Simulation summary

[LDA] ZrTa5C4 in P3m1: enthalpy of formation = -0.44 eV/atom
[AM05] Nb2V2Si4As3P in I4mm (remark: doubtful: it includes the strain energy of another functional's geometry): enthalpy of formation = -0.61 eV/atom
[rVV10] VW3Se5Te3 in P3m1: enthalpy of formation = -0.15 eV/atom
[r2SCAN] RaBi2O6 in P-31m: enthalpy of formation = -1.50 eV/atom
[r2SCAN] YScAl4 in Pmma: enthalpy of formation = -0.56 eV/atom
[MACE-MPA-0 (machine-learned potential)] ordered Cd0.8Zn0.2O in I4: enthalpy of formation = -1.19 eV/atom
[r2SCAN] TaPdNi2 in P4/mmm: enthalpy of formation = -0.19 eV/atom
[WC] Zr2Pd2InAs in I-42d (remark: doubtful: it includes the strain energy of another functional's geometry): enthalpy of formation = -0.75 eV/atom
[PET-OMat-S (machine-learned potential)] MgCd3SSe3 in P3m1: enthalpy of formation = -0.78 eV/atom
[r2SCAN] La2Y4Li5Ag in I4/mmm: enthalpy of formation = 0.04 eV/atom
[r2SCAN] RhAl3 in P63/mmc: enthalpy of formation = -0.70 eV/atom
[MACE-MPA-0 (machine-learned potential)] epsilon-Cu3Sn in Pmmn: enthalpy of formation = 0.00 eV/atom; vs experimental value: formation enthalpy -32.8 kJ/mol (orthorhombic Cu3Ti type)
[PBEsol] Li3MgTl4 in P-4m2: enthalpy of formation = -0.13 eV/atom
[PBEsol] Pb2TiO3F2 in P4/nmm: enthalpy of formation = -2.38 eV/atom
[SevenNet-l3i5 (machine-learned potential)] NpRu2Ge2 in I4/mmm: enthalpy of formation = -0.28 eV/atom
[PBEsol] Cu2SiSe3 in Cc: enthalpy of formation = -0.28 eV/atom